DFT results

Compound	Symmetry	Functional	Remark	Result	expt.
CuInSe2	P-4m2	GGA-PBEsol	-	formation energy per atom -0.41 eV per atom	CuInSe2 (I-42d): formation enthalpy -200 kJ/mol
AuSb2	Fm-3m	GGA-PBEsol	doubtful	electronic DOS in a window of about ±0.2 eV centered on the Fermi energy 0.320 states/eV per atom	-
hcp Cd	P63/mmc	PET-OMat-S (machine-learned potential)	doubtful: it relaxed to a cell whose proportions differ from the given one's by over 8%; without LO-TO splitting	highest phonon wavenumber at q = 0 (without LO–TO splitting) 101 cm⁻¹	-
Hg$_{2}$PCl	P3m1, trigonal	GGA-PBEsol	-	electronic DOS in a window of about ±0.2 eV centered on the Fermi energy 0.160 states/eV per atom; average Fermi velocity 3.854 10⁵ m/s	-